Calculated properties

At the DFT-r2SCAN level, an unsupported (001) film with a thickness of 1.89 nm, made of tetragonal Pt₂Si in I4/mmm, no. 139 (13-atomic-layer slab, Si termination on both surfaces, 300 K, current ∥ [010], atomic-sphere projection) shows a fraction of the ballistic conductance carried by layer 1 from the top (Si) of 4.7 %, a fraction of the ballistic conductance carried by layer 2 from the top (Pt) of 14.6 %, a fraction of the ballistic conductance carried by layer 3 from the top (Si) of 1.2 %, a fraction of the ballistic conductance carried by layer 4 from the top (Pt) of 13.9 %, a fraction of the ballistic conductance carried by layer 5 from the top (Si) of 1.6 % and a fraction of the ballistic conductance carried by layer 6 from the top (Pt) of 13.4 %. At the DFT-r2SCAN level, a free-standing 1.11 nm thick (001) film of NiSi in Pnma (16 atomic layers, both faces Si-terminated and cut 0.59 Å above the next Ni layer, with 5.9 Cl atoms/nm² adsorbed in an ordered layer on the top face, 300 K, current along [010], by projection on atomic spheres) shows a fraction of the ballistic conductance carried by layer 12 from the top (Si) of 2.1 %, a fraction of the ballistic conductance carried by layer 13 from the top (Si) of 2.4 %, a fraction of the ballistic conductance carried by layer 14 from the top (Ni) of 9.6 %, a fraction of the ballistic conductance carried by layer 15 from the top (Ni) of 12.3 % and a fraction of the ballistic conductance carried by layer 16 from the top (Si) of 4.8 %. According to DFT-r2SCAN, an unsupported (112) film with a thickness of 0.91 nm, made of tetragonal TiAl₃ in I4/mmm, no. 139 (D0₂₂ structure, 4 atomic layers, 300 K, current along [111̄], by projection on atomic spheres) (remark: magnetic here, unlike the bulk, perhaps spuriously; functionals differ widely on its moments) has a ballistic conductance projected onto layer 1 from the top (Al + Ti), normalized to the total of 30.8 % and a ballistic conductance projected onto layer 2 from the top (Al + Ti), normalized to the total of 19.2 %. According to DFT-r2SCAN, an unsupported (100) film with a thickness of 1.1 nm, made of tetragonal Al₂Cu in I4/mcm, no. 140 ([001] transport at 300 K, 11-atomic-layer slab with two Al-terminated surfaces, each cleaved 1.09 Å above the underlying Al layer, top side carrying an ordered Cl adlayer of 3.5 × 10¹⁴ atoms/cm², from projections onto atom-centered spheres) (remark: partly reconstructed from the ideal cut) has a fraction of the ballistic conductance carried by layer 6 from the top (Cu) of 15.6 %, a fraction of the ballistic conductance carried by layer 7 from the top (Al) of 6.1 %, a fraction of the ballistic conductance carried by layer 8 from the top (Al) of 6.2 %, a fraction of the ballistic conductance carried by layer 9 from the top (Cu) of 16.9 %, a fraction of the ballistic conductance carried by layer 10 from the top (Al) of 7.5 % and a fraction of the ballistic conductance carried by layer 11 from the top (Al) of 7.0 %. At the DFT-r2SCAN level, an unsupported (112̄0) film with a thickness of 1.13 nm, made of hexagonal MoP in P6̄m2, no. 187 (thickness: 7 atomic layers, top-side adsorbate: ordered N at 5.6 atoms/nm², temperature: 300 K, transport direction: [0001], partitioning: atomic-sphere projection) (remark: magnetic here, unlike the bulk, perhaps spuriously; functionals differ widely on its moments) shows a proportion of the total ballistic conductance G_bal in the nitrogen adlayer of 1.5 %, a ballistic conductance projected onto layer 1 from the top (Mo + P), normalized to the total of 18.3 %, a ballistic conductance projected onto layer 2 from the top (Mo + P), normalized to the total of 11.7 %, a ballistic conductance projected onto layer 3 from the top (Mo + P), normalized to the total of 13.7 %, a ballistic conductance projected onto layer 4 from the top (Mo + P), normalized to the total of 12.4 % and a ballistic conductance projected onto layer 5 from the top (Mo + P), normalized to the total of 11.5 %. At the DFT-r2SCAN level, an unsupported (010) film with a thickness of 2.48 nm, made of orthorhombic ZrSi₂ in Cmcm, no. 63 (16 atomic planes, both surfaces ending in Si 2.14 Å above the adjacent Zr plane as cut, current in the [001] direction at 300 K, from atomic-sphere projections) shows a fraction of the ballistic conductance carried by layer 7 from the top (Zr) of 6.7 % and a fraction of the ballistic conductance carried by layer 8 from the top (Si) of 1.4 %. At the DFT-r2SCAN level, an unsupported (100) film with a thickness of 1.84 nm, made of tetragonal NbP in I4₁md, no. 109 (decomposed using atomic-sphere projections, conduction along [010] at 300 K, film of 11 atomic planes) (remark: magnetic here, unlike the bulk, perhaps spuriously; functionals differ widely on its moments; very sensitive to the Fermi level) shows a ballistic conductance projected onto layer 1 from the top (Nb + P), normalized to the total of 17.4 %, a ballistic conductance projected onto layer 2 from the top (Nb + P), normalized to the total of 10.1 %, a ballistic conductance projected onto layer 3 from the top (Nb + P), normalized to the total of 9.2 %, a ballistic conductance projected onto layer 4 from the top (Nb + P), normalized to the total of 5.2 %, a ballistic conductance projected onto layer 5 from the top (Nb + P), normalized to the total of 5.9 % and a ballistic conductance projected onto layer 6 from the top (Nb + P), normalized to the total of 4.4 %. According to DFT-r2SCAN, an unsupported (110) film with a thickness of 1.78 nm, made of cubic ZrN in Fm3̄m, no. 225 (decomposed using atomic-sphere projections, conduction along [11̄0] at 300 K, film of 11 atomic planes) (remark: magnetic here, unlike the bulk, perhaps spuriously) has a ballistic conductance projected onto layer 1 from the top (Zr + N), normalized to the total of 12.0 %, a ballistic conductance projected onto layer 2 from the top (Zr + N), normalized to the total of 6.4 %, a ballistic conductance projected onto layer 3 from the top (Zr + N), normalized to the total of 8.5 %, a ballistic conductance projected onto layer 4 from the top (Zr + N), normalized to the total of 9.6 %, a ballistic conductance projected onto layer 5 from the top (Zr + N), normalized to the total of 9.4 % and a ballistic conductance projected onto layer 6 from the top (Zr + N), normalized to the total of 8.3 %. According to DFT-r2SCAN, an isolated [21̄1̄0] wire in vacuum, 0.87 nm in diameter, of hexagonal Ti in P6₃/mmc, no. 194 (10 atoms per unit cell, T = 300 K, transport along the wire axis, projected onto atomic spheres) (remark: magnetic here, unlike the bulk, perhaps spuriously; functionals differ widely on its moments; a lower magnetic state may have been missed) has a fraction of the ballistic conductance carried by undercoordinated atoms of 89.0 %. According to DFT-r2SCAN, an isolated [110] wire in vacuum, 1.46 nm in diameter, of cubic Al₂Pt in Fm3̄m, no. 225 (periodic Al₂₇Pt₁₄ cell of 41 atoms, current parallel to the wire at 300 K, weighted by atomic-sphere projections) has a fraction of the ballistic conductance carried by undercoordinated atoms of 62.0 %. According to DFT-r2SCAN, an unsupported (001) film with a thickness of 4.1 nm, made of tetragonal TaAs in I4₁md, no. 109 (28 atomic planes, asymmetric termination (top: Ta), 300 K, I ∥ in-plane <100> axis of higher conductance, from atomic-sphere weights) (remark: the relaxation wasn't fully converged; magnetic here, unlike the bulk, perhaps spuriously; its moments are unsure) has a fraction of the ballistic conductance carried by layer 25 from the top (Ta) of 5.4 %, a fraction of the ballistic conductance carried by layer 26 from the top (As) of 1.5 %, a fraction of the ballistic conductance carried by layer 27 from the top (Ta) of 6.2 % and a fraction of the ballistic conductance carried by layer 28 from the top (As) of 7.7 %. At the DFT-r2SCAN level, an unsupported (110) film with a thickness of 1.18 nm, made of orthorhombic HfSi₂ in Cmcm, no. 63 (atomic layers: 20, termination: Si on both faces, as-cut spacing to next Si layer: 0.38 Å, temperature: 300 K, transport direction: [001], projection: atomic spheres) shows a fraction of the ballistic conductance carried by layer 7 from the top (Si) of 1.6 %, a fraction of the ballistic conductance carried by layer 8 from the top (Si) of 1.1 %, a fraction of the ballistic conductance carried by layer 9 from the top (Si) of 2.4 % and a fraction of the ballistic conductance carried by layer 10 from the top (Hf) of 6.5 %. At the DFT-r2SCAN level, an unsupported (0001) film with a thickness of 1.76 nm, made of hexagonal NbSi₂ in P6₂22, no. 180 (decomposed using atomic-sphere projections, conduction along [112̄0] at 300 K, film of 8 atomic planes) shows a ballistic conductance projected onto layer 1 from the top (Nb + Si), normalized to the total of 23.0 %, a ballistic conductance projected onto layer 2 from the top (Nb + Si), normalized to the total of 12.5 %, a ballistic conductance projected onto layer 3 from the top (Nb + Si), normalized to the total of 8.3 %, a ballistic conductance projected onto layer 4 from the top (Nb + Si), normalized to the total of 6.1 %, a ballistic conductance projected onto layer 5 from the top (Nb + Si), normalized to the total of 7.3 % and a ballistic conductance projected onto layer 6 from the top (Nb + Si), normalized to the total of 7.0 %. At the DFT-r2SCAN level, an unsupported (010) film with a thickness of 0.69 nm, made of orthorhombic PdSi in Pnma, no. 62 (decomposed using atomic-sphere projections, conduction along [100] at 300 K, film of 4 atomic planes) shows a ballistic conductance projected onto layer 1 from the top (Pd + Si), normalized to the total of 28.1 % and a ballistic conductance projected onto layer 2 from the top (Pd + Si), normalized to the total of 21.9 %. At the DFT-r2SCAN level, an isolated [111] wire in vacuum, 0.77 nm in diameter, of cubic AlNb₃ in Pm3̄n, no. 223 (periodic Al₆Nb₁₈ cell of 24 atoms, current parallel to the wire at 300 K, weighted by atomic-sphere projections) (remark: magnetic here, unlike the bulk, perhaps spuriously; functionals differ widely on its moments) shows a fraction of the ballistic conductance carried by undercoordinated atoms of 95.0 %. According to DFT-r2SCAN, a free-standing 0.71 nm thick (0001) film of WC in P-6m2 (5 atomic layers, both faces W-terminated, with 6.8 H atoms/nm² adsorbed in an ordered layer on the top face, 300 K, current along [11-20], by projection on atomic spheres) has a proportion of the total ballistic conductance G_bal in the hydrogen adlayer of 0.7 %, a fraction of the ballistic conductance carried by layer 1 from the top (W) of 40.2 %, a fraction of the ballistic conductance carried by layer 2 from the top (C) of 2.7 %, a fraction of the ballistic conductance carried by layer 3 from the top (W) of 18.7 %, a fraction of the ballistic conductance carried by layer 4 from the top (C) of 3.5 % and a fraction of the ballistic conductance carried by layer 5 from the top (W) of 34.3 %. According to DFT-r2SCAN, an unsupported (101) film with a thickness of 1.76 nm, made of tetragonal Ta₂Si in I4/mcm, no. 140 (27 atomic planes, both surfaces ending in Ta 0.34 Å above the adjacent Si plane as cut, current in the [11̄1̄] direction at 300 K, from atomic-sphere projections) has a fraction of the ballistic conductance carried by layer 7 from the top (Ta) of 5.5 %, a fraction of the ballistic conductance carried by layer 8 from the top (Si) of 0.2 %, a fraction of the ballistic conductance carried by layer 9 from the top (Ta) of 4.3 %, a fraction of the ballistic conductance carried by layer 10 from the top (Ta) of 3.8 %, a fraction of the ballistic conductance carried by layer 11 from the top (Si) of 0.2 % and a fraction of the ballistic conductance carried by layer 12 from the top (Ta) of 4.3 %. According to DFT-r2SCAN, an unsupported (110) film with a thickness of 0.36 nm, made of cubic ScAl₂ in Fd3̄m, no. 227 (3-atomic-layer slab, Al termination on both surfaces, 300 K, current ∥ [11̄0], atomic-sphere projection) (remark: magnetic here, unlike the bulk, perhaps spuriously) has a fraction of the ballistic conductance carried by layer 1 from the top (Al) of 12.9 % and a ballistic conductance projected onto layer 2 from the top (Al + Sc), normalized to the total of 74.2 %. At the DFT-r2SCAN level, an unsupported (101̄1) film with a thickness of 1.13 nm, made of hexagonal TaSi₂ in P6₂22, no. 180 (atomic layers: 29, termination: Si on both faces, as-cut spacing to next Si layer: 0.67 Å, temperature: 300 K, transport direction: [12̄10], projection: atomic spheres) shows a fraction of the ballistic conductance carried by layer 13 from the top (Si) of 0.8 %, a fraction of the ballistic conductance carried by layer 14 from the top (Ta) of 8.1 %, a fraction of the ballistic conductance carried by layer 15 from the top (Ta) of 7.0 %, a fraction of the ballistic conductance carried by layer 16 from the top (Ta) of 7.8 %, a fraction of the ballistic conductance carried by layer 17 from the top (Si) of 1.0 % and a fraction of the ballistic conductance carried by layer 18 from the top (Si) of 0.8 %. At the DFT-r2SCAN level, an unsupported (100) film with a thickness of 1.94 nm, made of orthorhombic IrSi in Pnma, no. 62 (21 atomic planes, both surfaces ending in Si 1.00 Å above the adjacent Ir plane as cut, current in the [010] direction at 300 K, from atomic-sphere projections) shows a fraction of the ballistic conductance carried by layer 7 from the top (Si) of 0.6 %, a fraction of the ballistic conductance carried by layer 8 from the top (Ir) of 12.9 %, a fraction of the ballistic conductance carried by layer 9 from the top (Si) of 0.5 %, a fraction of the ballistic conductance carried by layer 10 from the top (Si) of 0.5 % and a fraction of the ballistic conductance carried by layer 11 from the top (Ir) of 13.0 %.